Calculated properties

r2SCAN-D4//ωB97X-D3(BJ) predicts that the dissociation of gaseous YI into Y and I atoms (remark: not checked against measurements; includes a large, rough spin-orbit shift; an atom's spin-orbit lowering may be too small) has a 0 K bond dissociation energy of 3.41 eV. B2GP-PLYP-D3(BJ)//ωB97X-D3(BJ) predicts that the GeI$_2$ + Br channel of gas-phase GeBrI$_2$ dissociation (remark: not checked against measurements) has a 0 K bond dissociation energy of 1.68 eV. r2SCAN-D4//ωB97X-D3(BJ) gives the gas-phase dissociation TaF5(PMe3) → TaF5 + PMe3 (remark: not checked against measurements) a 0 K bond dissociation energy of 1.26 eV. B2GP-PLYP-D3(BJ)//ωB97X-D3(BJ) predicts that the gas-phase dissociation SiCl3(NMe2) → SiCl2(NMe2) + Cl (remark: not checked against measurements) has a 0 K bond dissociation energy of 4.66 eV. B2GP-PLYP-D3(BJ)//ωB97X-D3(BJ) gives the gas-phase dissociation SiMe3(OEt) → SiMe3 + OEt (remark: not checked against measurements; a structure keeps a stray imaginary mode) a 0 K bond dissociation energy of 5.03 eV. B2GP-PLYP-D3(BJ)//ωB97X-D3(BJ) predicts that the gas-phase dissociation SiH(NEt2)2 → SiH(NEt2) + NEt2 (remark: not checked against measurements) has a 0 K bond dissociation energy of 2.21 eV. r2SCAN-D4//ωB97X-D3(BJ) predicts that the dissociation of gaseous WCl$_3$(NH$_2$) into WCl$_3$ and NH$_2$ (remark: not checked against measurements) has a 0 K bond dissociation energy of 3.58 eV. PBE0-D3(BJ)//ωB97X-D3(BJ) predicts that the gas-phase dissociation HfCp2(OMe) → HfCp2 + OCH3 (remark: not checked against measurements; a ground state's spin is unsure) has a 0 K bond dissociation energy of 4.82 eV.